DFT results

oxygen interstitial (O_i) in a-In-Ga-Zn-O with In:Ga:Zn = 1:3:6
functional: HSE06 (relaxed in HSE06)
remark: a learned potential made the glass; not checked against measurements, and a related check on crystals missed
standard deviation over sites of the effective correlation energy U: 0.38 eV

N on O's site in amorphous In-Zn oxide (In:Zn = 1:5)
functional: r2SCAN
remark: a learned potential made the glass; not checked against measurements, and a related check on crystals missed; a single hole may be bound too weakly
standard deviation over sites of the effective correlation energy U: 0.29 eV